Simulation summary

When the reaction [CH3O3S]* + Hf(NMe2)4 → NMe2* + [CH3O3S]Hf(NMe2)3* (Hf(NMe2)4 = tetrakis(dimethylamido)hafnium) at a full inhibitor layer of methanesulfonic acid (bound by MeSO3H → CH3SO3* + ½ H2; 5.4 per nm²) on bare Cu(111) (1.48 nm² cell, gas at 10 Pa) is calculated with transition-state theory on rev-vdW-DF2//r²SCAN+rVV10 (remark: not checked against measurements; a lower path may exist; a surface atom is drawn up, over an unknown barrier; includes a rearrangement of the surface; no saddle was found; the product can fall back, so it assumes a further step that takes 1 s; the products lie above the transition state; the reference layer relaxed to a lower form; with estimated vibrations), the log10 of the net turnover frequency in s⁻¹ at 150 °C, neglecting competing reactions is -10.4, the log10 of the net turnover frequency in s⁻¹ at 250 °C, neglecting competing reactions is -12.0 and the log10 of the net turnover frequency in s⁻¹ at 350 °C, neglecting competing reactions is -13.0.
When the gas-phase dissociation HfI(NMe2)2⁺ → Hf(NMe2)2⁺ + I is calculated with ωB97M-V//ωB97X-D3(BJ) (remark: not checked against measurements), the dissociation energy at 0 K is 3.52 eV.
We ran scalar-relativistic ωB97M-V on the Cl–Te pair (neutral atoms, isolated) (lowest-energy electronic solution found, classical scattering integral over the repulsive part of the pair potential, energy as E_CM) (remark: not checked against measurements) and found that its momentum-transfer cross section at 100 eV is 4.60 Å², its momentum-transfer cross section at 300 eV is 2.73 Å², its momentum-transfer cross section at 1000 eV is 1.38 Å² and its momentum-transfer cross section at 3000 eV is 0.667 Å².
When a coherently strained Rh film on clean Ta-terminated θ-TaN(0001) is calculated with DFT (PBEsol) (remark: the same calculation in r2SCAN+rVV10 missed its lab check on wetting), the incremental formation energy per atom of layer 1 vs. unstrained bulk metal (negative values indicate wetting) is -1.11 eV, the layer 2 addition energy per atom, relative to the equilibrium bulk metal is 0.83 eV, the layer 3 addition energy per atom, relative to the equilibrium bulk metal is 0.29 eV, the excess surface energy of the monolayer-covered substrate over the bare substrate, bulk-metal reference is -2.39 J m⁻² and the adsorption energy per atom of the first monolayer, free-atom reference (positive = exothermic) is 7.79 eV.